Hf1 Ru2 Zn1 (P4/mmm) by DFT (r2SCAN) -> imaginary part of the interband dielectric function at 3 eV 17, imaginary part of the interband dielectric function at 5 eV 15